Computed values

Calculations on the Au self-interstitial in cubic Bi4Au3Y3 in I-43d (at the chemical potential limit most favorable to the defect) with r2SCAN+rVV10 with HSE06 band edges yield a formation energy ΔEf with the Fermi level at the center of the bandgap of 0.52 eV.